InGaZnO4 quenched into the amorphous state at 270 K ps⁻¹, Zn atom (bonded to 4 O at 1.90 to 2.11 Å) (the higher in coupling of 2 such), defect-free, quenched sample 2; LAK on r²SCAN geometries (remark: such values missed their lab check; a learned potential made the glass); ⁶⁷Zn NMR quadrupolar coupling parameter C_Q: 39.9 MHz